HSE06 ΔSCF on r2SCAN+rVV10 geometries predicts that a Si atom (bonded to 4 O) of intact adsorbed Si(OEt)4 on pristine (0001) facet of α-phase Al2O3 (surface concentration Γ = 0.73 nm⁻²) (remark: not checked against measurements) has a core-level Si 2p3/2 binding-energy shift (relative to Si bonded to 4 O in gaseous Si(OEt)4) of 0.85 eV.
HSE06 ΔSCF on r2SCAN+rVV10 geometries gives a Si atom (bonded to 3 H and N) of intact adsorbed SiH3(NMe2) on bare Si(100) p(2×2) surface with tilted dimers (surface concentration Γ = 0.85 nm⁻²) (remark: not checked against measurements; at best metastable, as a reacted form is lower) a core-level Si 2p3/2 binding-energy shift (relative to Si bonded to 3 H and N in gaseous SiH3(NMe2)) of -0.40 eV.
PBEsol ΔSCF on r2SCAN+rVV10 geometries gives a Si atom (in C4H12N2Si; bonded to 2 N, and to O of the surface) of the adsorbed product of the step O-SiH(NMe2)2* + H → O-Si(NMe2)2* + H2 (earlier: SiH(NMe2)3 binds at O-H and loses NMe2 as HNMe2) on hydroxylated α-cristobalite SiO2(101) (single silanols, 4.9 OH/nm²) (surface concentration Γ = 0.61 nm⁻²) (remark: not checked against measurements; the product may have lower forms) a core-level Si 2p3/2 binding-energy shift (relative to Si bonded to H and 3 N in gaseous SiH(NMe2)3) of 0.73 eV.